Calculated properties

When Ge2Sb2Te5 (010) [Cm, monoclinic] (film thickness 6.0 Å) is calculated with optB88-vdW (remark: doubtful: it includes the strain energy of another functional's geometry), the E_surf is 0.3 J m⁻².
We ran DFT (PBEsol) on Mo incorporated on the Nb sublattice (site 1 of 5) in TaNb5N6 [Cm, monoclinic] (1 in every 15 substituted) and found that its substitution energy E_sub is 1.8 eV.
We ran DFT (PBEsol) on CsLaSi4 (110) [C2221, orthorhombic] (film thickness 6.7 Å) and found that its workfunction is 2.3 eV.
We ran DFT (PBE) on Fe2CoNi (110) [P4/mmm, tetragonal] (film thickness 4.1 Å) and found that its net magnetic moment μ is 2.1 Bohr magnetons per atom.
We ran MACE-MPA-0 (machine-learned potential) on TaNbN [P4/nmm, tetragonal] and found that its average volume per atom is 13 Å³/atom.
We ran AM05 on Pb incorporated on the Sb sublattice in Cu2Sb [P4/nmm, tetragonal] (1 in every 8 substituted) (remark: doubtful: it includes the strain energy of another functional's geometry) and found that its substitution energy E_sub is 0.5 eV.
When Li2Sr2CTe (100) [Pmn21, orthorhombic] (film thickness 4.1 Å) is calculated with DFT (PBEsol), the ionization potential (IP) is 2.2 eV.
When hcp Sr (10-10) [P63/mmc, hexagonal] (film thickness 10.8 Å) is calculated with DFT (r2SCAN), the workfunction is 2.6 eV. When Sr (Fm-3m) is measured, the work function is 2.74 eV (approximate, photoelectric threshold).
We ran DFT (r2SCAN) on the (010) surface of fergusonite YNbO4 [C2/c] (10.9 Å film) and found that its electron affinity χ is 3.5 eV.
We ran DFT (PBE) on ScAlIn2O6 [R3, rhombohedral] (remark: doubtful: it includes the strain energy of another functional's geometry) and found that its E_f is -2.3 eV/atom.
When Hf substituting for Zr in Zr2InN [P63/mmc] (1 in 16) is calculated with DFT (r2SCAN), the electronic DOS in a window of about ±0.4 eV centered on the Fermi energy is 0.389 states/eV per atom.
When Ag incorporated on the Hg sublattice in CsCl-type LiHg [Pm-3m, cubic] (1 in every 16 substituted) is calculated with DFT (PBEsol) (remark: doubtful), the substitution energy E_sub is 0.4 eV.